DFT results

[PBE] MgSnAs2, (11-20) film, about 9 Å thick (on the ordered crystal's own axes), with Sb for the outermost As: conduction band minimum below the vacuum level = 4.50 eV
[r2SCAN] SnGe2Si5 [P3m1], Sb at the Ge position (SbGe) (next to 1 Ge and 3 Si), 1 in 8: substitution energy = 0.88 eV